{"compound": "IrMg3Ca2", "space_group": "P6_3/mmc, #194", "method": "PET-OMat-S (machine-learned potential)", "bulk modulus [GPa]": 44}
{"compound": "RuIr", "space_group": "P-6m2", "system": "(11-20) surface, 4.1 Å film", "method": "HSE12s", "calculated band gap [eV]": 0.00}
{"compound": "InPdCa", "space_group": "P31m, #157", "method": "OFR2", "density of states within about 0.4 eV of the Fermi level [states/eV per atom]": 0.493}
{"compound": "Ga4Rh5Ta", "space_group": "P4/mmm, #123", "method": "r2SCAN", "lattice constant a [Å]": 2.938, "lattice constant c [Å]": 16.11}
{"compound": "GaTi4C2Se", "space_group": "P-6m2, #187", "system": "substitutional Zr on the Ti site (Zr_Ti) (site 2 of 2), 1 out of 16", "method": "r2SCAN", "substitution energy [eV]": -0.03}
{"compound": "ZnPbSe2", "space_group": "P6_3mc, #186", "method": "r2SCAN+rVV10", "volume [Å³/atom]": 26.9}
{"compound": "(1 1 0)-oriented Na3BrI2 surface", "space_group": "I4/mmm, #139", "system": "slab thickness = 9.4 Å", "method": "WC", "electron affinity [eV]": 2.35}
{"compound": "GaAu4La2Ge3", "space_group": "P-4m2, #115", "system": "substitutional Tl on the Ga site (Tl_Ga), 1 out of 4", "method": "r2SCAN+SOC", "remark": "doubtful: it includes the strain energy of another functional's geometry", "substitution energy [eV]": 1.02}